At the HSE06 on r²SCAN+rVV10 geometries level, a vacuum-separated ZrO2 (001) slab containing 7 cation layers and constructed from the monoclinic structure (space group P21/c) (pristine surface) (remark: this method missed its lab check; the k-mesh can miss a band edge) shows an ionisation energy (from the bulk band edge, mean of both faces) of 8.32 eV. According to HSE06 on r²SCAN+rVV10 geometries, a free-standing (100) film of 6 cation layers cut from antipolar orthorhombic (Pbca) HfO2 (indexed on a 10.0 × 5.2 × 5.0 Å cell, with 2 NH3 taken up on each face per 26 Å² cell) (remark: not checked against measurements; sensitive to the arrangement of H; the k-mesh can miss a band edge) has an ionisation energy (mean of both faces) of 5.47 eV. At the one-shot HSE06 on r²SCAN+rVV10 orbitals and geometries level, a slab model of the orthorhombic Pca21 Hf0.5Zr0.5O2 (101) surface (free-standing, 12 cation layers) ((1×2) slab polarized along c, alternating planes of hafnium and zirconium, 1 O²⁻ per 74 Å² cell taken from the negative face and placed on the positive face) (remark: not checked against measurements; the k-mesh can miss a band edge) shows an ionisation energy (polarization's positive face) of 7.47 eV, an ionisation energy (polarization's negative face) of 6.52 eV, an electron affinity (polarization's positive face) of 2.62 eV, an electron affinity (polarization's negative face) of 1.67 eV and a theoretical band gap (counting any surface states) of 4.85 eV. At the one-shot HSE06 on r²SCAN+rVV10 orbitals and geometries level, a free-standing (001) film of 6 cation layers cut from polar orthorhombic (Pca21) HfO2 (polar axis c, 1×2 cell, with 2 × (OH⁻ added on the positive face and H⁺ added on the negative face), doped with 1 Mg for Hf and 1 O vacancy per 52 Å² cell, dopants in the outermost cation layer at the polarization's positive face) (remark: not checked against measurements; sensitive to the arrangement of H; the k-mesh can miss a band edge) shows an ionisation energy (polarization's positive face) of 7.22 eV, an ionisation energy (polarization's negative face) of 6.38 eV, an electron affinity (polarization's positive face) of 2.16 eV, an electron affinity (polarization's negative face) of 1.32 eV and a theoretical band gap (counting any surface states) of 5.05 eV. According to one-shot HSE06 on r²SCAN+rVV10 orbitals and geometries, a free-standing α-Al2O3(0001) slab (corundum, R-3c) with 8 cation layers (indices for (a, b, c) = (4.8, 4.8, 13.0) Å, 1 NH3(ads) per 20 Å² on each side) (remark: not checked against measurements; sensitive to the arrangement of H; the k-mesh can miss a band edge) has an ionisation energy (mean of both faces) of 3.61 eV. At the r²SCAN+rVV10 level, an unsupported (110) slab of rutile TiO2 (space group P42/mnm) containing 2 cation layers (pristine surface) (remark: not checked against measurements; the k-mesh can miss a band edge) shows an ionisation energy (mean of both faces) of 7.82 eV, an electron affinity (mean of both faces) of 5.01 eV and a theoretical band gap (counting any surface states) of 2.81 eV. At the HSE06 on r²SCAN+rVV10 geometries level, an unsupported (001) nanosheet of 3 cation layers taken from the Pbcn polymorph of GeO2 (isostructural with α-PbO2) (Miller indices referred to a 4.3 × 5.3 × 4.8 Å cell, clean surface) (remark: this method missed its lab check; it may have no barrier to the lower form; only metastable; the k-mesh can miss a band edge) shows an ionisation energy (from the bulk band edge, mean of both faces) of 8.73 eV. At the HSE06 on r²SCAN+rVV10 geometries level, a free-standing (100) film of 6 cation layers cut from body-centred tetragonal (P42/mnm) AlN (Miller indices referred to a 5.3 × 5.3 × 3.1 Å cell, clean surface) (remark: this method missed its lab check; the k-mesh can miss a band edge) shows an ionisation energy (from the bulk band edge, mean of both faces) of 6.68 eV.